Calculated properties

| Compound | Symmetry | System | Theory | Remark | Result |
|---|---|---|---|---|---|
| AlPt2MgCa | I-4m2, tetragonal | - | r2SCAN meta-GGA | - | V/N 19 Å³/atom |
| Pb7MgSe7S | Cm, monoclinic | - | HSE06 hybrid DFT | - | calculated band gap 1.0 eV |
| AgCu2Al | P4mm | (110) surface, 6.5 Å film | DFT (PBEsol) | - | surface energy γ 1.3 J m⁻² |
| Ag2CuSnSe4 | I-4 | (100) surface, 5.9 Å film | DFT (PBEsol) | - | surface energy γ 0.4 J m⁻² |
| RuBaP (1 0 0) surface | P4/nmm, tetragonal | 6.0 Å film | HSE06 hybrid DFT | - | calculated band gap 0.0 eV |
| YInGaN3 | - | (100) film, about 11 Å thick (on the ordered crystal's own axes) | mBEEF | - | VBM depth below vacuum 6.0 eV |
| Y8SbTe4Se3 | R-3m | neutral C interstitial, 32-atom cell, from the pure elements | HSE06 hybrid DFT | doubtful: it includes the strain energy of another functional's geometry | E_form 1.8 eV |
| CuNiNb6 (1 0 0) surface | I4/mmm, tetragonal | 9.3 Å film | r2SCAN meta-GGA | - | density of states N(E) averaged over approximately E_F ± 0.2 eV 0.979 states/eV per atom |
| RuTiSr2O6 | Fm-3m, cubic | - | SevenNet-0 (machine-learned potential) | - | G_VRH 71.48 GPa; Young's modulus E in the Hill approximation 186.1 GPa; second-order elastic constant C11 255.6 GPa; second-order elastic constant C12 106.6 GPa; second-order elastic constant C44 69.54 GPa; ν (Hill average) 0.302 |
| GaCoRuTa | F-43m, cubic | neutral antisite Co on the Ga sublattice, 32-atom cell, from the pure elements | DFT (PBEsol) | doubtful | E_form 1.3 eV |
| ordered In0.5Al0.5Bi (1 1 0) surface | I-42d, tetragonal | 9.3 Å film | HSE06 hybrid DFT | - | calculated smallest valence-to-conduction band gap at the same k-point 0.904 eV |
| GaCuZr4 | I422, tetragonal | neutral antisite Zr on the Ga sublattice, 24-atom cell | r2SCAN meta-GGA | - | density of states N(E) averaged over approximately E_F ± 0.4 eV 0.938 states/eV per atom |
| Na2Pd3O4 | Immm | Ga substituting for Pd (site 2 of 2), 1 in 12 | HSE06 hybrid DFT | doubtful | total magnetization of the cell 0.500 μB; maximum local spin moment 0.348 μB |
| Au6SrSi (10-10) surface | R-3m, rhombohedral | 3.9 Å film | HSE06 hybrid DFT | doubtful: it includes the strain energy of another functional's geometry | surface energy γ 0.7 J m⁻² |
| Al3In4Sb7 | Imm2, orthorhombic | substitutional Cd on the In site (site 2 of 2), 1 in 8 | r2SCAN meta-GGA | - | energy of substitution 0.7 eV |
| CoZrHfSi2 | C2/m, monoclinic | neutral antisite Co on the Hf sublattice, 30-atom cell | r2SCAN+rVV10 | doubtful: the cells may be in different spin or electronic states, so their differences needn't come from the stated change | density of states N(E) averaged over approximately E_F ± 0.4 eV 0.498 states/eV per atom |
| AuCuLaGe2 (1 0 0) surface | I-4m2, tetragonal | 4.3 Å film | HSE06 hybrid DFT | - | density of states N(E) averaged over approximately E_F ± 0.2 eV 0.263 states/eV per atom |
| Ni7TaAs2 | I4/mmm, tetragonal | - | r2SCAN meta-GGA | - | density of states N(E) averaged over approximately E_F ± 0.4 eV 0.663 states/eV per atom |
| ordered Ta0.75Nb0.25P (1 0 0) surface | Imm2, orthorhombic | 8.2 Å film | DFT (PBEsol) | - | calculated band gap 0.0 eV |
| Ga2In2STe5 | Cm, monoclinic | - | HSE06 hybrid DFT | - | unit-cell parameter a 14.13 Å; cell length b 4.201 Å; unit cell dimension c 12.27 Å; density 5.209 g/cm3; mean nearest-neighbor separation 2.600 Å; β (conventional cell) 114.6 ° |
| CaMg2Ti2O7 | Imm2 | neutral O vacancy (site 4 of 4), 24-atom cell | HSE06 hybrid DFT | - | calculated widest gap in the density of states around E_F 3.106 eV; calculated gap between the highest occupied and lowest unoccupied levels 0.000 eV; total magnetization of the cell 2 μB; maximum local spin moment 0.684 μB |
| ZnFe2Hf2 | P4/mbm, tetragonal | neutral missing Hf atom, 30-atom cell | HSE06 hybrid DFT | - | density of states N(E) averaged over approximately E_F ± 0.4 eV 0.527 states/eV per atom; spin polarisation of the electronic states near the Fermi level 3.96 %; maximum local spin moment 3.399 μB |
| CsK2PdF5 | P4/mbm | - | r2SCANh | - | calculated widest gap in the density of states around E_F 4.029 eV; calculated gap between the highest occupied and lowest unoccupied levels 4.029 eV |
| L12 TaIr3 | Pm-3m | Sc substituting for Ta, 1 in 8 | r2SCAN+rVV10 | - | density of states N(E) averaged over approximately E_F ± 0.4 eV 0.408 states/eV per atom |
| ordered Mg0.8Zn0.2In | P4/mmm, tetragonal | - | DFT (PBEsol) | - | formation energy -0.1 eV/atom |
| Ga2Te5 | Cmc2_1, orthorhombic | two-dimensional (2D) nanosheet, 1 layer | r2SCAN+D3(BJ) | - | electron affinity (EA) 4.0 eV |
| Sn4CoMn (1 0 0) surface | I422, tetragonal | 6.4 Å film | DFT (PBEsol) | - | calculated band gap 0.0 eV |
| Sn2ZrS2Se4 | Cm, monoclinic | two-dimensional (2D) nanosheet, 1 layer | r2SCAN+D3(BJ) | doubtful | VBM depth below vacuum 6.3 eV |
| CoLiCs2C6N6 | Fm-3m, cubic | neutral interstitial C, 32-atom cell | DFT (PBEsol) | doubtful: two programs disagree under PBEsol | maximum local spin moment 1.334 μB |
| ZnCdMgSe3 (11-20) surface | P3m1, trigonal | 4.2 Å film | DFT (PBEsol) | - | electron affinity (EA) 3.6 eV |
| AgPt3Ca4 | R-3m, rhombohedral | - | DFT (PBEsol) | - | second-order elastic constant C33 120.9 GPa; second-order elastic constant C44 27.24 GPa; ν (Hill average) 0.312; isotropic aggregate V_P 3.626 km s⁻¹; aggregate shear-wave velocity V_S 1.895 km s⁻¹; Debye temperature from elastic constants 228.7 K |
| CoMnBaP2 | I-4m2, tetragonal | - | MACE-MPA-0 (machine-learned potential) | - | second-order elastic constant C44 47.90 GPa; ν (Hill average) 0.264; isotropic aggregate V_P 5.048 km s⁻¹; aggregate shear-wave velocity V_S 2.858 km s⁻¹; Debye temperature from elastic constants 359.3 K |